Computed values

| compound | space group | theory | maximum squared thickness-shear coupling factor [%] | maximum e31,f [C/m2] | maximum thin-film energy harvesting figure of merit [GPa] |
|---|---|---|---|---|---|
| 24R-SiC | R3m | r2SCAN | 0.0 | 0.03 | 0.01 |
| Al5As3S3 | Pmm2, no. 25 | r2SCAN | 2.1 | 0.22 | 0.64 |
| LaBiAl2O6 | Imm2, no. 44 | r2SCAN | 9.3 | 2.10 | 7.7 |
| FeIn(AsO4)2 | I-4m2, no. 119 | r2SCAN+U and HSE06 | 3.0 | 0.64 | 2.9 |
| Sr3SnSe4 | Pmm2 | r2SCAN+rVV10 and r2SCAN | 6.3 | 0.61 | 1.5 |
| BaB4S7 | Pmn21 | r2SCAN | 0.5 | 0.20 | 0.45 |
| MgCoCr4O8 | I-4m2, no. 119 | r2SCAN+U and HSE06 | 0.2 | 0.15 | 0.3 |
| CaGe4O9 | C2, no. 5 | r2SCAN | 16.8 | 0.82 | 5.9 |
| In3AsSe3 | Cm, no. 8 | r2SCAN+rVV10 and r2SCAN | 1.5 | 0.17 | 0.3 |
| MgAl2GeN4 | I-42m | r2SCAN | 2.7 | 0.66 | 5.7 |
| AgMg2InSe4 | I-42m | r2SCAN+rVV10 and r2SCAN | 3.1 | 0.25 | 0.9 |
| ZnCr2SnO6 | R3 | r2SCAN+U and HSE06 | 1.9 | 0.61 | 3.4 |
| Zn3MnS4 | P3m1, no. 156 | r2SCAN and HSE06 | 0.8 | 0.20 | 0.58 |
| Ba5As2O2 | Ima2 | r2SCAN+rVV10 and r2SCAN | 7.3 | 0.87 | 4.0 |
| AgHg2AlS4 | I-42m, no. 121 | r2SCAN | 14.2 | 0.84 | 4.9 |
| Nb2Ru3Si2 | R3m, no. 160 | r2SCAN | 0.5 | 0.77 | 1.2 |